First-principles data

[hybrid DFT (HSE06)] monoclinic Hg4MgTe5 (Cm, monoclinic), neutral native Mg interstitial, 30-atom cell, chemical potentials of the pure elements (remark: doubtful: it includes the strain energy of another functional's geometry): formation energy E_f = 0.99 eV